At the r²SCAN level, Li on Si's site in β-Si3N4 (P63/m) (charge -3) shows a separation between the lithium atom and each of its 4 nearest nitrogen atoms of 1.90 angstrom and a Li–N bond-stretching force constant (4 nearest N neighbours) of 4.3 eV/Å².